Computed values

- low-density amorphous InGaZnO4 (5.24 g/cm³), In atom (bonded to 6 O; 3.02 Å from the defect) at an O vacancy holding two H (charge +2; as one H on metal and a hydroxyl; the missing O was bonded to 2 Ga and 1 Zn; nearest metals Ga at 1.9 Å, Ga at 1.9 Å, Zn at 2.6 Å, In at 3.6 Å and Ga at 3.8 Å): HSE06 on r2SCAN geometries (remark: such values missed their lab check, which had only other elements; a learned potential made the glass) C_Q(¹¹⁵In) -299 MHz